formula & symmetry & case & functional & remark & specific surface energy [J/m^2] & lab value \\
\hline
rhombohedral CHfNZr(11$\bar{2}$0) surface & #160 & 9.7-Å-thick slab & PBEsol & - & 3.4 & - \\
tetragonal Nb$_2$WCrN$_2$ (niobium tungsten chromium nitride) & #99 & (1 1 0) face, 4.3-Å-thick slab & PET-OMat-S (machine-learned potential) & - & 1.8 & - \\
monoclinic Hf-Ta compound Hf$_2$Ta$_3$(1 1 0) surface & #12 & 8.8-Å-thick slab & PBEsol & doubtful: it includes the strain energy of another functional's geometry & 2.5 & - \\
Mg3ZnO4 & P4/mmm & (110) surface, 8.5 Å film & PET-OMAD-S+D3(BJ) (machine-learned potential) & - & 1.4 & - \\
InI & Cmcm & (001) surface, 4.7 Å film & PET-OMat-S (machine-learned potential) & - & 0.1 & - \\
fcc nickel(1 1 0) surface & - & 6.2-Å-thick slab & PBEsol & doubtful: it includes the strain energy of another functional's geometry & 3.1 & Ni (Fm-3m): mean surface energy = 1.9 J/m² (solid-vapour, near melting point) \\
orthorhombic CN$_2$NbTa$_2$(0 1 0) surface & #38 & 9.2-Å-thick slab & PBEsol & - & 3.6 & - \\
hexagonal hafnium nitride(10$\bar{1}$0) surface & #194 & 5.5-Å-thick slab & PBEsol & doubtful: it includes the strain energy of another functional's geometry & 2.3 & - \\